First-principles data

BaLa2ZnO5 (space group I4/mcm, tetragonal)
functional: HSE06
calculated minimum direct band gap: 4.93 eV